{"formula": "wurtzite aluminum nitride", "sg": "P6_3mc", "case": "complex of a substitutional carbon impurity at the nitrogen site and a substitutional yttrium impurity at the aluminum site, charge 0, spin 1/2, about C3v symmetry, nucleus: Al with 4 N at 1.89 to 1.95 Å, 7.15 Å from the atom with the most spin", "xc": "r²SCAN on HSE06 geometries", "remark": "the isotropic part lacks core polarization", "isotropic hyperfine parameter a for ²⁷Al [MHz]": 1.32, "²⁷Al anisotropic hyperfine constant b (A∥ = a + 2b) [MHz]": 0.29}